Computed values

Compound  Symmetry  Theory  Remark  Shear modulus (Hill average) [GPa]  Young's modulus (Hill average) [GPa]  Highest zone-centre vibration of the computed cell [cm⁻¹]  Poisson's ratio (Hill average)  Longitudinal speed of sound in a polycrystal [km/s]  Transverse speed of sound in a polycrystal [km/s]
Pt3S2SeOTe2  Cm  r2SCAN  doubtful: it relaxed to a cell whose proportions differ from the given one's by over 8%  21.11  52.07  399.0  0.233  2.675  1.578